{"formula": "aqueous cleavage of the Si-O bond of Si(OH)2-O in the ring Si(OH)2O(SiH2O)4 (a cluster model of SiO2) by HF with H3O⁺", "case": "3 further explicit waters, etchant at 1 mol/L, its parts already together, associative path", "xc": "LC-ωPBE-D3(BJ)/SMD//B3LYP-D4", "remark": "this method missed its lab check", "free energy of adduct intermediate IM3 with respect to the isolated reactants at 25 °C [kJ mol⁻¹]": 36.2, "G(TS4) − G(separated reactants) for Si-O cleavage at 25 °C [kJ mol⁻¹]": 52.6, "product-complex free energy at 25 °C, referenced to the free reactants [kJ mol⁻¹]": 13.8}
{"formula": "aqueous cleavage of the Si-H bond of Si(NH2)3-H (a cluster model of hydrogen-rich nitride or polysilazane) by water", "case": "3 further explicit waters, in pure water, associative path", "xc": "r2SCAN-D4/SMD//B3LYP-D4", "remark": "this method missed its lab check", "Gibbs free energy of intermediate 3 (bond cleaved, new group on the central atom) relative to the separated reactants at 25 °C [kJ mol⁻¹]": -25.8, "G_rel of the 4th TS (H transfer, 25 °C, zero at separated reactants) [kJ mol⁻¹]": -25.2, "product-complex free energy at 25 °C, referenced to the free reactants [kJ mol⁻¹]": -115.3}
{"formula": "rupture of the Ga–O linkage of Ga(OH)2(H2O)-OGa(OH)2(H2O) (a molecular model of Ga2O3) in water on attack by HO2⁻ (whose O–O linkage stays intact)", "case": "3 further explicit waters, etchant at 1 mol/L, a path on which the metal first binds the new group", "xc": "ωB97M-V/SMD//B3LYP-D4", "remark": "this method missed its lab check; includes the metal's uptake of water; the metal may hold too few waters; forms with a further bridge, which can be much lower, were left out", "G_rel of intermediate 3 (bond intact, new non-H2O ligand on metal, zero at separated reactants, 25 °C) [kJ mol⁻¹]": -52.8, "G(TS4) − G(separated reactants) for Ga-O cleavage at 25 °C [kJ mol⁻¹]": -18.2, "product-complex free energy at 25 °C, referenced to the free reactants [kJ mol⁻¹]": -31.1}
{"formula": "Ge(OH)3-SiH3 + H2O2 reaction in water (Ge–Si bond oxidation, cluster model of SiGe)", "case": "3 further explicit waters, etchant at 1 mol/L, multistep oxidation", "xc": "ωB97M-V/C-PCM//B3LYP-D4", "remark": "this method missed its lab check", "Gibbs energy of the third intermediate relative to the separated reactants (with the bond broken and nothing in its place, 25 °C) [kJ/mol]": 10.6, "Gibbs energy of the fourth intermediate relative to the separated reactants (with the bond broken and nothing in its place, 25 °C) [kJ/mol]": -35.2, "Gibbs energy of the fifth transition state relative to the separated reactants (Ge-O forms, O-O breaks and H transfer, 25 °C) [kJ/mol]": 68.5, "product-complex free energy at 25 °C, referenced to the free reactants [kJ mol⁻¹]": -431.9}